Computed values

Crystal, Space group, Theory, Formation energy per atom [eV per atom]
Al1 Fe7 Rh2, P4/mmm, GGA-PBEsol, -0.2